Computed values

| Formula | Symmetry | Case | Theory | Remark | Result |
|---|---|---|---|---|---|
| trigonal ordered Ga₀.₁₂₅Al₀.₈₇₅P | #156 | neutral Al_P defect (site 3 of 8), 48-atom cell | WC | - | calculated widest gap near the Fermi level 0.611 eV |
| MnFeSi | P3m1 | neutral Mn-on-Fe antisite (next to 2 Mn and 6 Si), 36-atom cell, from the pure elements | DFT (r2SCAN) | not the ground state; doubtful | formation energy -0.2 eV |
| Ag9ZnAl2 | P4/mmm | Pd substituting for Ag (site 3 of 4), 1 in 18 | DFT (LDA) | - | density of states within about 0.4 eV of the Fermi level 0.310 states/eV per atom |
| monoclinic Ta₂AgCuAl₂ | #6 | Sc_Ta defect (next to 2 Ag, 7 Al, 3 Cu and 4 Ta), 1 in 12 | DFT (r2SCAN) | - | density of states within about 0.4 eV of the Fermi level 0.640 states/eV per atom |
| orthorhombic ordered Rb₂Al₂.₅In₀.₅ | #44 | - | SCAN+rVV10 | doubtful: it includes the strain energy of another functional's geometry | formation energy 0.0 eV/atom |
| ScIrAl2 | - | (001) film, about 14 Å thick (on the ordered crystal's own axes) | rev-vdW-DF2 | - | density of states within about 0.2 eV of the Fermi level 0.548 states/eV per atom |
| trigonal Hf₂ZrS₄Se₂ | #164 | neutral Zrᵢ defect, 36-atom cell | M05-2X | doubtful | net spin moment of the cell 0.500 μB; largest spin moment on one atom 0.081 μB |
| tetragonal MnCo₂Ga₃ | #123 | (1 1 0) surface plane, 3.9 Å film | HSEsol | - | net magnetic moment 1.2 μB/atom |